Crystal	Space group	Theory	Remark	ΔE$_f$ [eV/atom]
Cr$_2$Ti$_3$N$_5$	C2/m, no. 12	PBE	doubtful: it includes the strain energy of another functional's geometry	-1.3
ZrHfSi$_2$O$_8$	I$\bar{4}$m2, no. 119	revPBE	doubtful: it includes the strain energy of another functional's geometry	-2.9